Calculated properties

formula  symmetry  case  functional  remark  result
Cu<sub>2</sub>HgSiSe<sub>4</sub>  I-42m, tetragonal  holes  HSE06 + SOC  -  Seebeck coefficient α for a doping density of 1e+18/cm³ at 300 K 482 μV/K; Seebeck coefficient α for a doping density of 1e+19/cm³ at 300 K 294 μV/K; Seebeck coefficient α for a doping density of 1e+20/cm³ at 300 K 140 μV/K; Seebeck coefficient α for a doping density of 1e+21/cm³ at 300 K 61 μV/K
SrCu<sub>2</sub>O<sub>2</sub>  I4<sub>1</sub>/amd, tetragonal  conduction electrons  HSE06 + SOC  -  Seebeck coefficient α for a doping density of 1e+18/cm³ at 300 K -367 μV/K; Seebeck coefficient α for a doping density of 1e+19/cm³ at 300 K -184 μV/K; Seebeck coefficient α for a doping density of 1e+20/cm³ at 300 K -80 μV/K; Seebeck coefficient α for a doping density of 1e+21/cm³ at 300 K -49 μV/K
Ba2SnTe2S2  P21/m  holes  r²SCAN + SOC  The undoped crystal's own electrons and holes change the coefficient by 10 μV/K or more up to 10¹⁸ per cm³ at 900 K, and the second set's often at heavier doping and lower temperature too. Those values hang on the gap, and on giving electrons and holes the same relaxation time. r2SCAN usually makes a gap too narrow. HSE06 gives these bands a gap of 1.30 eV  Seebeck coefficient α for a doping density of 1e+21/cm³ at 300 K 21 μV/K
YSc3S6  P21/m  holes  HSE06 + SOC  -  Seebeck coefficient α for a doping density of 1e+21/cm³ at 300 K 9 μV/K
Sc<sub>4</sub>In<sub>2</sub>O<sub>9</sub>  P-3c1, trigonal  conduction electrons  r²SCAN + SOC  -  Seebeck coefficient α for a doping density of 1e+21/cm³ at 300 K -51 μV/K
cubic lanthanum oxide  Ia-3, cubic  conduction electrons  HSE06 + SOC  -  Seebeck coefficient α for a doping density of 1e+21/cm³ at 300 K 2 μV/K
BaF<sub>4</sub>  P2<sub>1</sub>/m, monoclinic  holes  HSE06 + SOC  -  Seebeck coefficient α for a doping density of 1e+18/cm³ at 300 K 778 μV/K; Seebeck coefficient α for a doping density of 1e+19/cm³ at 300 K 580 μV/K; Seebeck coefficient α for a doping density of 1e+20/cm³ at 300 K 382 μV/K; Seebeck coefficient α for a doping density of 1e+21/cm³ at 300 K 184 μV/K
ScGaF<sub>6</sub>  Fm-3m, cubic  conduction electrons  HSE06 + SOC  -  Seebeck coefficient α for a doping density of 1e+18/cm³ at 300 K -662 μV/K; Seebeck coefficient α for a doping density of 1e+19/cm³ at 300 K -468 μV/K; Seebeck coefficient α for a doping density of 1e+20/cm³ at 300 K -301 μV/K; Seebeck coefficient α for a doping density of 1e+21/cm³ at 300 K -215 μV/K
YCo<sub>3</sub>O<sub>6</sub>  C2/m, monoclinic  holes  HSE06 + SOC  -  Seebeck coefficient α for a doping density of 1e+18/cm³ at 300 K 754 μV/K; Seebeck coefficient α for a doping density of 1e+19/cm³ at 300 K 555 μV/K; Seebeck coefficient α for a doping density of 1e+20/cm³ at 300 K 357 μV/K; Seebeck coefficient α for a doping density of 1e+21/cm³ at 300 K 161 μV/K
o-silicon phosphide  -  holes  r²SCAN + SOC  -  Seebeck coefficient α for a doping density of 1e+21/cm³ at 300 K 54 μV/K
KLiO  Cmce, orthorhombic  holes  HSE06 + SOC  -  Seebeck coefficient α for a doping density of 1e+18/cm³ at 300 K 813 μV/K; Seebeck coefficient α for a doping density of 1e+19/cm³ at 300 K 614 μV/K; Seebeck coefficient α for a doping density of 1e+20/cm³ at 300 K 416 μV/K; Seebeck coefficient α for a doping density of 1e+21/cm³ at 300 K 217 μV/K
Sb<sub>4</sub>SiTe<sub>7</sub>  P-3m1, trigonal  conduction electrons  HSE06 + SOC  -  Seebeck coefficient α for a doping density of 1e+21/cm³ at 300 K -46 μV/K
lead tetraborate  Pmn2<sub>1</sub>, orthorhombic  conduction electrons  r²SCAN + SOC  -  Seebeck coefficient α for a doping density of 1e+21/cm³ at 300 K -15 μV/K
zirconium thallium carbide MAX phase  -  holes  HSE06 + SOC  -  Seebeck coefficient α for a doping density of 1e+18/cm³ at 300 K 7 μV/K; Seebeck coefficient α for a doping density of 1e+19/cm³ at 300 K 7 μV/K; Seebeck coefficient α for a doping density of 1e+20/cm³ at 300 K 7 μV/K
CaBi<sub>2</sub>O<sub>4</sub>  C2/c, monoclinic  holes  hybrid DFT (HSE06)  -  Seebeck coefficient α for a doping density of 1e+18/cm³ at 300 K 653 μV/K; Seebeck coefficient α for a doping density of 1e+19/cm³ at 300 K 455 μV/K; Seebeck coefficient α for a doping density of 1e+20/cm³ at 300 K 263 μV/K; Seebeck coefficient α for a doping density of 1e+21/cm³ at 300 K 94 μV/K
α-ZnP2  P43212  holes  r²SCAN + SOC  -  Seebeck coefficient α for a doping density of 1e+21/cm³ at 300 K 69 μV/K
hexagonal GST  -  holes  r²SCAN + SOC  The undoped crystal's own electrons and holes change the coefficient by 10 μV/K or more up to 10¹⁸ per cm³ at 300 K, up to 10¹⁹ at 600 K and up to 10²⁰ at 900 K, and the second set's often at heavier doping and lower temperature too. Those values hang on the gap, and on giving electrons and holes the same relaxation time. r2SCAN usually makes a gap too narrow. HSE06 gives these bands a gap of 0.25 eV  Seebeck coefficient α for a doping density of 1e+21/cm³ at 300 K 33 μV/K
potassium pyruvate  P2<sub>1</sub>/c, monoclinic  conduction electrons  r²SCAN + SOC  -  Seebeck coefficient α for a doping density of 1e+18/cm³ at 300 K -651 μV/K; Seebeck coefficient α for a doping density of 1e+19/cm³ at 300 K -452 μV/K; Seebeck coefficient α for a doping density of 1e+20/cm³ at 300 K -254 μV/K; Seebeck coefficient α for a doping density of 1e+21/cm³ at 300 K -73 μV/K
Sb4Se3  R-3m  holes  HSE06 + SOC  -  Seebeck coefficient α for a doping density of 1e+20/cm³ at 300 K 17 μV/K; Seebeck coefficient α for a doping density of 1e+21/cm³ at 300 K -4 μV/K
CsNa3P4O12·4H2O  Imm2  holes  HSE06 + SOC  The holes are so heavy that they may hop rather than move in bands, which the calculation assumes  Seebeck coefficient α for a doping density of 1e+18/cm³ at 300 K 764 μV/K; Seebeck coefficient α for a doping density of 1e+19/cm³ at 300 K 565 μV/K; Seebeck coefficient α for a doping density of 1e+20/cm³ at 300 K 366 μV/K; Seebeck coefficient α for a doping density of 1e+21/cm³ at 300 K 157 μV/K
AsTeSe<sub>3</sub>  P2<sub>1</sub>/m, monoclinic  conduction electrons  r²SCAN + SOC  The undoped crystal's own electrons and holes change the coefficient by 10 μV/K or more up to 10²¹ per cm³ at 300 K, up to 10²¹ at 600 K and up to 10²¹ at 900 K, and the second set's often at heavier doping and lower temperature too. Those values, of which some even have their sign reversed, hang on the overlap, and on giving electrons and holes the same relaxation time. r2SCAN can close a real gap. HSE06 gives these bands no gap  Seebeck coefficient α for a doping density of 1e+18/cm³ at 300 K 2 μV/K; Seebeck coefficient α for a doping density of 1e+19/cm³ at 300 K 2 μV/K
Ca<sub>5</sub>Ta<sub>4</sub>O<sub>15</sub>  P-3c1, trigonal  holes  HSE06 + SOC  The holes are so heavy that they may hop rather than move in bands, which the calculation assumes  Seebeck coefficient α for a doping density of 1e+18/cm³ at 300 K 800 μV/K; Seebeck coefficient α for a doping density of 1e+19/cm³ at 300 K 602 μV/K; Seebeck coefficient α for a doping density of 1e+20/cm³ at 300 K 403 μV/K; Seebeck coefficient α for a doping density of 1e+21/cm³ at 300 K 204 μV/K
51R-silicon carbide  -  holes  r²SCAN + SOC  -  Seebeck coefficient α for a doping density of 1e+18/cm³ at 300 K 604 μV/K; Seebeck coefficient α for a doping density of 1e+19/cm³ at 300 K 406 μV/K; Seebeck coefficient α for a doping density of 1e+20/cm³ at 300 K 212 μV/K; Seebeck coefficient α for a doping density of 1e+21/cm³ at 300 K 71 μV/K
SnSb<sub>2</sub>Te<sub>4</sub>  R-3m, rhombohedral  holes  r²SCAN + SOC  The undoped crystal's own electrons and holes change the coefficient by 10 μV/K or more up to 10¹⁸ per cm³ at 300 K, up to 10¹⁹ at 600 K and up to 10²⁰ at 900 K, and the second set's often at heavier doping and lower temperature too. Those values hang on the gap, and on giving electrons and holes the same relaxation time. r2SCAN usually makes a gap too narrow. HSE06 gives these bands a gap of 0.12 eV  Seebeck coefficient α for a doping density of 1e+18/cm³ at 300 K 193 μV/K; Seebeck coefficient α for a doping density of 1e+19/cm³ at 300 K 227 μV/K; Seebeck coefficient α for a doping density of 1e+20/cm³ at 300 K 128 μV/K; Seebeck coefficient α for a doping density of 1e+21/cm³ at 300 K 34 μV/K
ZrCuGeAs  P4/nmm, tetragonal  holes  r²SCAN + SOC  The undoped crystal's own electrons and holes change the coefficient by 10 μV/K or more up to 10²¹ per cm³ at 300 K, up to 10²¹ at 600 K and up to 10²¹ at 900 K, and the second set's often at heavier doping and lower temperature too. Those values, of which some even have their sign reversed, hang on the overlap, and on giving electrons and holes the same relaxation time. r2SCAN can close a real gap  Seebeck coefficient α for a doping density of 1e+20/cm³ at 300 K -9 μV/K
epsilon-bismuth oxide  -  conduction electrons  HSE06 + SOC  -  Seebeck coefficient α for a doping density of 1e+21/cm³ at 300 K -35 μV/K
Sr<sub>5</sub>Nb<sub>4</sub>O<sub>15</sub>  P-3c1, trigonal  conduction electrons  HSE06 + SOC  -  Seebeck coefficient α for a doping density of 1e+18/cm³ at 300 K -564 μV/K; Seebeck coefficient α for a doping density of 1e+19/cm³ at 300 K -368 μV/K; Seebeck coefficient α for a doping density of 1e+20/cm³ at 300 K -198 μV/K; Seebeck coefficient α for a doping density of 1e+21/cm³ at 300 K -133 μV/K
Sr3P4O13  P-1  holes  r²SCAN + SOC  The holes are so heavy that they may hop rather than move in bands, which the calculation assumes  Seebeck coefficient α for a doping density of 1e+21/cm³ at 300 K 116 μV/K
ordered Sc<sub>2</sub>Te<sub>2.5</sub>S<sub>0.5</sub>  C2/m, monoclinic  conduction electrons  r²SCAN + SOC  The undoped crystal's own electrons and holes change the coefficient by 10 μV/K or more up to 10²⁰ per cm³ at 300 K, up to 10²¹ at 600 K and up to 10²¹ at 900 K, and the second set's often at heavier doping and lower temperature too. Those values, of which some even have their sign reversed, hang on the overlap, and on giving electrons and holes the same relaxation time. r2SCAN can close a real gap  Seebeck coefficient α for a doping density of 1e+18/cm³ at 300 K 12 μV/K; Seebeck coefficient α for a doping density of 1e+19/cm³ at 300 K 12 μV/K; Seebeck coefficient α for a doping density of 1e+20/cm³ at 300 K 9 μV/K
ZrP2  Pnma  electrons  HSE06 + SOC  -  Seebeck coefficient α for a doping density of 1e+18/cm³ at 300 K -1 μV/K; Seebeck coefficient α for a doping density of 1e+19/cm³ at 300 K -1 μV/K
MgAl2S4  Pnma  electrons  HSE06 + SOC  -  Seebeck coefficient α for a doping density of 1e+21/cm³ at 300 K -32 μV/K
Mg<sub>6</sub>PdO<sub>8</sub>  Fm-3m, cubic  holes  HSE06 + SOC  The holes are so heavy that they may hop rather than move in bands, which the calculation assumes  Seebeck coefficient α for a doping density of 1e+18/cm³ at 300 K 809 μV/K; Seebeck coefficient α for a doping density of 1e+19/cm³ at 300 K 610 μV/K; Seebeck coefficient α for a doping density of 1e+20/cm³ at 300 K 412 μV/K; Seebeck coefficient α for a doping density of 1e+21/cm³ at 300 K 216 μV/K